Computed values

compound  symmetry  system  functional  remark  result
CaHgF4  P4/mmm  1 + 1 superlattice  r2SCAN  doubtful  hole effective mass (harmonic mean over directions) 2.372 m₀
CaMg5As4  P-3m1, no. 164  -  rSCAN  -  enthalpy of formation -1.0 eV/atom
Zr3V2CN4  P3m1, no. 156  -  HLE17  -  net spin moment 0.1 μ_B/atom
ordered In0.5Ga0.5Te  P4/mmm, no. 123  at 6 GPa  LDA  -  average DOS within approximately ±0.2 eV of the Fermi level 0.425 states/eV per atom
WPt2Cu  P4/mmm, no. 123  -  SG4  -  frequency of the lowest Γ-point optical mode (negative values denote imaginary frequencies) 102.5 cm^-1
cubic zinc(II) sulfide  -  -2% biaxial strain in the (110) plane  PBEsol  -  ΔE vs. the undeformed cell 8.073 meV per atom; average in-plane stress (tensile positive) -2.997 GPa
InGa3Te3S  P3m1, no. 156  at 0.5 GPa  HSE06+D3  -  calculated VBM–CBM gap 1.2 eV
Sn2Te5  C2/m, no. 12  -  BEEF-vdW  -  hole effective mass (harmonic mean over directions) 0.153 m₀
InAl2P2Bi  I-4m2, no. 119  -  PET-OMat-S (machine-learned potential)  -  C44 40.02 GPa; νH 0.267; vL (polycrystal) 4.603 km s⁻¹; aggregate shear-wave velocity VS 2.595 km s⁻¹; Debye temperature (elastic) 288.6 K
Sr2Pt2Sn  Immm  -  LDA  -  average DOS within approximately ±0.2 eV of the Fermi level 0.543 states/eV per atom
HfSnSe  P4/nmm, no. 129  -  WC  doubtful  average DOS within approximately ±0.2 eV of the Fermi level 0.262 states/eV per atom
magnesium selenide  P42/mnm, no. 136  -  SevenNet-0 (machine-learned potential)  -  average volume per atom 28 Å³ per atom